[LAK on r2SCAN geometries] am-InGaZnO4, O atom (bonded to 1 In, 1 Ga and 2 Zn; 3.53 Å from the defect) at interstitial H (charge -1; as H on metal; nearest metals Ga at 1.6 Å, Zn at 2.9 Å, Ga at 3.2 Å, In at 3.2 Å and Ga at 3.3 Å) (remark: such values missed their lab check; a learned potential made the glass; usually not the lowest form at this charge): ¹⁷O quadrupole coupling C_Q (eQV_zz/h) = -3.31 MHz